DFT results

amorphous Ga-Zn mixed oxide with a molar Ga-to-Zn ratio of 1:2, Zn atom (bonded to 4 O at 1.91 to 2.14 Å), defect-free quenched configuration #5 / r2SCAN with semicore states (remark: such values missed their lab check; a learned potential made the glass) / quadrupole coupling C_Q of ⁶⁷Zn: 25.2 MHz
amorphous In-Zn mixed oxide with a molar In-to-Zn ratio of 1:3, Zn atom (bonded to 4 O; 3.98 Å from the defect) at interstitial H (charge +1; as a hydroxyl; nearest metals Zn at 2.3 Å, Zn at 2.4 Å, In at 2.6 Å, In at 2.8 Å and In at 2.9 Å) / r2SCAN meta-GGA (remark: such values missed their lab check; a learned potential made the glass) / quadrupole coupling C_Q of ⁶⁷Zn: 23.9 MHz / field-gradient asymmetry η: 0.64